{"compound": "anatase-type tin(IV) oxide", "space_group": "I4_1/amd", "measured": "SnO2 (rutile, P42/mnm): band gap = 3.5 eV", "method": "DFT (LDA)", "computed min. direct gap [eV]": 1.893}
{"compound": "Ba2AsBr", "space_group": "R-3m", "method": "DFT (LDA)", "computed min. direct gap [eV]": 1.122}
{"compound": "C2As2O6S2", "space_group": "C2/c", "system": "at 6 GPa", "method": "HSE12s", "computed min. direct gap [eV]": 2.767, "directionally averaged hole effective mass (harmonic mean) [m₀]": 0.779}
{"compound": "Hf4TiS5Se5", "space_group": "P3m1", "system": "-1% equibiaxial strain in (0001)", "method": "r2SCANh", "remark": "doubtful: the run may have ended in a false, metastable or unconverged electronic or spin state", "computed min. direct gap [eV]": 0.877}
{"compound": "C8H8OS2", "space_group": "P-1", "method": "HISS", "remark": "doubtful: the cell may not be fully relaxed", "computed min. direct gap [eV]": 3.062}
{"compound": "Cu2HgSiS4", "space_group": "I-42m", "system": "at 6 GPa", "method": "OFR2", "computed min. direct gap [eV]": 0.677}
{"compound": "stannite copper cadmium germanium selenide", "system": "-4.5% equibiaxial strain in (100)", "measured": "unstrained Cu2CdGeSe4 (α, stannite type, I-42m): band gap = 1.2 eV", "method": "DFT-r2SCAN", "remark": "doubtful: the gap is so narrow that the bands may be crossed or inverted", "computed min. direct gap [eV]": 0.102}
{"compound": "B6As5Sb", "space_group": "Pm", "method": "GFN1-xTB (tight binding)", "computed min. direct gap [eV]": 1.016}